| Formula | Space group | System | Theory | Remark | Result |
|---|---|---|---|---|---|
| monoclinic Cs2SnSb2 | #15 | neutral antimony vacancy defect, 30-atom cell | r2SCAN+D3(BJ) | - | total spin magnetic moment of the cell 1 μB; largest local magnetic moment (spin contribution) 0.147 μB |
| monoclinic Sr2CaPbTe4 | #10 | neutral lead vacancy defect, 32-atom cell | r2SCAN | doubtful: the moment doesn't fit the electron count, so bands are partly filled on this k-mesh | total spin magnetic moment of the cell 1.623 μB; largest local magnetic moment (spin contribution) 0.107 μB |
| trigonal RaMnTeO6 | #149 | neutral xenon at an interstitial site, 27-atom cell | mBEEF | - | total spin magnetic moment of the cell 9 μB; largest local magnetic moment (spin contribution) 2.782 μB |
| monoclinic HZn2BO4 | #4 | neutral zinc vacancy defect (site 2 of 2), 32-atom cell | LDA | - | total spin magnetic moment of the cell 2 μB; largest local magnetic moment (spin contribution) 0.302 μB |
| monoclinic Ag2InGaSe2Te2 | #5 | antimony substituting for selenium, 1 in 8 | r2SCAN | - | total spin magnetic moment of the cell 1 μB; largest local magnetic moment (spin contribution) 0.243 μB |
| wurtzite cadmium(II) sulfide | #186 | tungsten substituting for cadmium, 1 in 18 | optB88-vdW | doubtful: the moment doesn't fit the electron count, so bands are partly filled on this k-mesh | total spin magnetic moment of the cell 0.537 μB; largest local magnetic moment (spin contribution) 0.340 μB |
| Al4CO4 | Cmc21 | Mo substituting for Al (site 1 of 3), 1 in 24 | PBEsol | - | total spin magnetic moment of the cell 1 μB |
| NiSe2O5 | C2/c | neutral O vacancy (site 2 of 3), 32-atom cell | TASK | - | total spin magnetic moment of the cell 0.001 μB; largest local magnetic moment (spin contribution) 1.737 μB |
| trigonal K3BiAs6Se12 | #147 | neutral hydrogen at an interstitial site, 44-atom cell | MS0 | - | total spin magnetic moment of the cell 1 μB; largest local magnetic moment (spin contribution) 0.178 μB |
| tetragonal MgFePd6 | #123 | silver substituting for magnesium, 1 in 4 | HSE06 | doubtful | total spin magnetic moment of the cell 20.22 μB |
| ferroelectric LiNbO3 | R3c | Pt substituting for Nb, 1 in 8 | vdW-DF-C09 | - | total spin magnetic moment of the cell 1 μB; largest local magnetic moment (spin contribution) 0.330 μB |
| Ca4Sb2S | I-42d | neutral Ca interstitial, 28-atom cell | r2SCAN+D3(BJ)-ATM | doubtful: the moment doesn't fit the electron count, so bands are partly filled on this k-mesh | total spin magnetic moment of the cell 0.778 μB; largest local magnetic moment (spin contribution) 0.169 μB |
| monoclinic HCrO2 | #9 | neutral hydrogen vacancy defect, 32-atom cell | MS-PBEl | - | total spin magnetic moment of the cell 1 μB; largest local magnetic moment (spin contribution) 2.821 μB |
| cubic Ba2OsInO6 | #225 | lanthanum substituting for barium, 1 in 8 | OFR2 | not the ground state | total spin magnetic moment of the cell 11 μB; largest local magnetic moment (spin contribution) 1.845 μB |
| rhombohedral ScBi2InO6 | #146 | tin substituting for bismuth (site 2 of 2), 1 in 8 | mTASK | - | total spin magnetic moment of the cell 1 μB; largest local magnetic moment (spin contribution) 0.398 μB |
| rhombohedral InAl4P4Sb | #160 | neutral antimony vacancy defect, 40-atom cell | PBEsol+D3(BJ) | - | total spin magnetic moment of the cell 1 μB; largest local magnetic moment (spin contribution) 0.431 μB |